Simulation summary

[DFT-r2SCAN] a-InGaZnO4 cooled at a rate of 270 × 10¹² K/s, O atom (bonded to 2 In, 1 Ga and 1 Zn; to 1 In, 1 Ga and 1 Zn without the defect; 2.89 Å from the defect) at an O vacancy holding one H (charge +1; as H on metal; the missing O was bonded to 2 In and 2 Ga; nearest metals Ga at 1.9 Å, In at 2.2 Å, Ga at 2.6 Å, In at 2.8 Å and In at 3.5 Å) (remark: not checked against measurements; a learned potential made the glass; without the cell's charged background, about 0.2 eV higher per unit of positive charge; with the core hole its sign may differ): initial-state O 1s binding-energy shift (relative to its element's mean in the defect-free film) = 0.17 eV, initial-state O 1s binding-energy shift (relative to the same atom without the defect) = 0.51 eV